SnP₂S₇ (space group C2/c, no. 15) | r2SCAN+rVV10 | net moment 0.0 μB per atom
HfFeAlH (space group C2/m, no. 12) | r2SCAN meta-GGA | bulk modulus 133 GPa
NaYAu₂As₂ (space group Pnnm, no. 58) | r2SCAN+rVV10 | energy of formation -0.8 eV per atom
MnFe₂B₂ (space group P4/mbm, no. 127) | r2SCAN meta-GGA | density 7.00 g/cm³ | energy above competing phases 72 meV/atom | cohesive energy 5.24 eV/atom | states at Fermi level 0.31 per eV per atom